First-principles data

When Cr4NbHf (F-43m) ((110) plane strained biaxially by +3%, remaining dimensions unchanged) is calculated with DFT (r2SCAN), the average nearest-neighbor distance ⟨dNN⟩ is 2.633 angstrom, the minimum distance from Hf to its nearest neighbors is 2.919 angstrom and the maximum first-shell bond length around hafnium is 3.107 angstrom.

When GaNi2Sb (P-6m2) (in the unit cell of Ni2SnSb) is calculated with DFT (r2SCAN), the average nearest-neighbor distance ⟨dNN⟩ is 2.537 angstrom and the mean distance d_avg of the 6 nearest atoms from the Ga site is 2.588 angstrom.

When ordered In0.25Ga0.75N (R3m) (shear strain of +2.25% between the [1-100] and [11-20] directions) is calculated with hybrid DFT (HSE06), the average nearest-neighbor distance ⟨dNN⟩ is 1.958 angstrom, the minimum distance from In to its nearest neighbors is 2.077 angstrom and the maximum first-shell bond length around indium is 2.162 angstrom.

When stannite SnZnCu2S4 (uniaxial ε_[100] = +3%, ε⊥ = 0) is calculated with DFT (r2SCAN), the average nearest-neighbor distance ⟨dNN⟩ is 2.344 angstrom, the minimum distance from Zn to its nearest neighbors is 2.374 angstrom and the maximum first-shell bond length around zinc is 2.374 angstrom.

We ran DFT (r2SCAN) on Al3GaN3As (P3m1) ((0001) plane strained biaxially by -2.4%, remaining dimensions unchanged) and found that its average nearest-neighbor distance ⟨dNN⟩ is 1.951 angstrom, its minimum distance from N to its nearest neighbors is 1.873 angstrom and its maximum first-shell bond length around nitrogen is 1.961 angstrom.

When InAlGa2P4 (Amm2) (on the lattice of InAlGa2As4) is calculated with hybrid DFT (HSE06), the average nearest-neighbor distance ⟨dNN⟩ is 2.474 angstrom and the mean distance d_avg of the 4 nearest atoms from the P site is 2.508 angstrom.

When Sc2SbTe (R-3m) (on the lattice of Sc2SbSe) is calculated with DFT (r2SCAN), the average nearest-neighbor distance ⟨dNN⟩ is 2.821 angstrom and the mean distance d_avg of the 6 nearest atoms from the Te site is 2.872 angstrom.

We ran HSE06+D3 on gamma-InSe (R3m) (+1.12% shear strain between [1-100] and [11-20]) and found that its average nearest-neighbor distance ⟨dNN⟩ is 2.637 angstrom, its minimum distance from In to its nearest neighbors is 2.637 angstrom and its maximum first-shell bond length around indium is 2.789 angstrom.

We ran DFT (PBEsol) on beta′-MoO3 ((001) plane strained biaxially by +2%, remaining dimensions unchanged) and found that its average nearest-neighbor distance ⟨dNN⟩ is 1.766 angstrom, its minimum distance from Mo to its nearest neighbors is 1.736 angstrom and its maximum first-shell bond length around molybdenum is 2.214 angstrom.

When Rb2ZnO2 (Ibam) (on the lattice of K2ZnO2) is calculated with DFT (r2SCAN), the average nearest-neighbor distance ⟨dNN⟩ is 2.247 angstrom and the mean distance d_avg of the 10 nearest atoms from the Rb site is 2.975 angstrom.

When AlAgSe2 (P-4m2) ((001) plane strained biaxially by +2.4%, remaining dimensions unchanged) is calculated with DFT (r2SCAN), the average nearest-neighbor distance ⟨dNN⟩ is 2.507 angstrom, the minimum distance from Al to its nearest neighbors is 2.446 angstrom and the maximum first-shell bond length around aluminum is 2.446 angstrom.

When TlSiS3 (P-31m) ((0001) plane strained biaxially by +1.5%, remaining dimensions unchanged) is calculated with r2SCAN+D3(BJ), the average nearest-neighbor distance ⟨dNN⟩ is 2.264 angstrom, the minimum distance from Si to its nearest neighbors is 2.134 angstrom and the maximum first-shell bond length around silicon is 2.297 angstrom.